| crystal | symmetry | system | functional | result | experimental value |
|---|---|---|---|---|---|
| Mn$_{2}$P | P-62m, no. 189 | - | AM05 | density of electronic states g(E) within roughly 0.2 eV on either side of the Fermi level 0.899 states/eV per atom; spin polarization near E$_{F}$ 44.79 %; largest local magnetic moment (spin contribution) 2.551 μB | ordered moment 0.02 μB (hexagonal, for Mn, 4.2 K, Mn I site) |
| HfSTe | - | sheet, biaxially strained in plane by +1% | LDA | density of electronic states g(E) within roughly 0.2 eV on either side of the Fermi level 0.239 states/eV per atom; strain energy 0.902 meV per atom; avg. in-plane σ$_{2D}$ (tension > 0) 0.666 N/m | - |